Computed values

compound, system, functional, remark, result
borosilicate glass with four B to 15 Si (modelled as Si30B8O72), "reaction Si-O + HCl → Si-Cl + H-O of one molecule with one Si-O bond, at one 1.61 Å bond picked as typical, with the attacked Si bonded to 4 O, and the leaving O to 2 Si at an angle of 144° to the bond", transition-state theory on r²SCAN+rVV10, "not checked against measurements; the glass is a bond-switching model; may be several orders of magnitude too high; rough, as the saddle's unstable mode wasn't resolved; no tunnelling or back reaction", "decadic logarithm of the rate coefficient in s⁻¹ for a molecule in the site neighbouring the bond at 25 °C -22.1; log₁₀ k_eff (effective rate per bond in s⁻¹, equilibrium with 1 bar gas, 25 °C) -22.5"
inward diffusion of B at the Si/Ti-terminated C54-TiSi2(131) surface, "axes a < b < c, 1.4 B atoms/nm², from its most stable site on the surface to that up to 2.15 Å deep", RPBE + harmonic transition-state theory on rescaled rev-vdW-DF2 geometries and vibrations, not checked against measurements; a lower minimum on the outer side makes the barrier from there higher; the saddle leads to a state with a displaced host atom, log10 of the rate coefficient in 1/s at 200 °C 8.6; log10 of the rate coefficient in 1/s at 300 °C 9.4; log10 of the rate coefficient in 1/s at 400 °C 9.9